Computed values

| Formula | System | Functional | Remark | Result |
|---|---|---|---|---|
| silicon nitride wet-etch step in which aqueous HF with H3PO4 breaks the Si-N bond of the model cluster Si(NH2)(OH)2-NHSiH3 | reactants plus 3 explicit H2O, preformed etchant complex conc. 1 M, associative mechanism | ωB97M-V/C-PCM//B3LYP-D4 | this method missed its lab check; no saddle was found, so a constrained structure stands in for it | ΔG(isolated reactants → TS6) at 25 °C with the Si-N bond breaking in TS6 -30.8 kJ/mol |
| missing Si atom near the Al2O3/4H-SiC(0001) interface | depth 5.9 Å in 4H-SiC from interface 1, Si-face (0001) 4H-SiC/Al2O3, 4-fold C-coordinated site | DFT-HSE06 | one site in one model; the defect moves or rebonds away from this site | net spin magnetic moment in charge state +1 1 Bohr magnetons; closest C–C distance across the vacancy at charge +1 1.57 Å; Hirshfeld spin moment of the C atom carrying the most spin, charge state +1 0.52 Bohr magnetons |